Simulation summary

Task: estimate the DFT-HSE06 result for a Si-for-O substitution in amorphous In2O3 (mean value for the sites sampled) (remark: this method failed its lab check; a learned potential made the glass; only 1 of 5 sites gave a value).
Answer: (+2/0) transition level above the valence band 2.77 eV and (+2/0) transition level below the conduction band -0.85 eV